Computed values

1. neodymium oxysulphide (Nd2O2S) (#164): r²SCAN Fröhlich α (electrons) 1.67, electron-polaron binding energy E_b 95 meV, electron polaron effective mass 0.89 mₑ, hole–LO-phonon Fröhlich coupling α_h 2.46, E_b (hole polaron) 142 meV, h⁺ polaron eff. mass 2.5 mₑ